DFT results

α-PbO2-type SnO2 (Pbcn) by r²SCAN+rVV10 -> total magnetic moment per atom 0.00 μB/atom